1. C solute in an interstitial site of the asymmetric Σ17 (61.9°) (1 -5 5)/(-7 -1 1) grain boundary of bcc Mo, site ranked 61 of 64 by stability with a machine-learned interatomic potential (1 = most stable), 0.71 solute atoms/nm²: PBEsol (remark: not checked against measurements) segregation energy from its most stable site in bulk Mo (negative if bound) -0.07 eV